Calculated properties

Compound; Space group; System; Method; Remark; A_iso(¹³C) [MHz]; b(¹³C) (where A∥ = a + 2b) [MHz]; Spin density integrated over the atom's Voronoi cell [electrons]
4H-SiC; P63mc; Mg on Si's site next to Mg on Si's site, 4H polytype, charge +1, spin 5/2, on the hexagonal site of Si and the quasi-cubic site of Si, about Cs symmetry, nucleus: C with 3 Si at 1.86 Å and 1 Mg at 2.13 Å, 3.48 Å from the atom with the most spin, mean of 2 alike; DD-PBE0 on HSE06 geometries; -; 6.85; 8.76; 0.465
diamond (C); -; Sb(C) center, charge 0, spin 1/2, about C3v symmetry, nucleus: C with 4 C at 1.54 to 1.55 Å, 6.13 Å from the atom with the most spin; DD-PBE0 on HSE06 geometries; the cell is far too small for this state; 36.2; 0.04; 0.006